wurtzite AlN (P63mc), Ca_Al–Ga_Al pair, charge 0, spin 1/2, about C1 symmetry, nucleus: Al with 4 N at 1.86 to 1.90 Å, 1.9 Å from the atom with the most spin by r²SCAN on HSE06 geometries -> quadrupole coupling eQVzz/h of ²⁷Al 5.56 MHz, net spin on the atom (in its Voronoi cell) -0.005 electrons
sapphire (Al2O3), Mo_Al, charge +1, spin 1, about C1 symmetry, nucleus: Al with 6 O at 1.85 to 1.97 Å, 3.27 Å from the atom with the most spin by DD-PBE0 on HSE06 geometries -> quadrupole coupling eQVzz/h of ²⁷Al 1.59 MHz, net spin on the atom (in its Voronoi cell) 0.004 electrons